Computed values

Crystal, Symmetry, Method, Electron mass (at 2° from a) [m_e], Electron mass (along b) [m_e], Electron mass (at 2° from the normal to the ab plane) [m_e]
Sr2Ag3RuO6, C2/m, DFT-r2SCAN, 2.0, 2.2, 4.6